orthorhombic Th7Co4Ge2Si7 (Cmmm); r2SCAN meta-GGA (remark: the magnetic order is undecided); magnetic moment 0.18 μ_B/atom